DFT results

Task: estimate the HSE06 ΔSCF on r2SCAN geometries result for an Au_{i} center in monoclinic HfO2 in P21/c (charge +3, atom: Au with 4 O at 1.98 to 1.99 Å and 2 Hf at 2.64 Å, part of the defect) (remark: such values missed their lab check, which had only other elements; the frozen core may make Au's shifts too large).
Answer: Au 4f binding energy minus that of gold substituting for hafnium in charge state -3 5.12 eV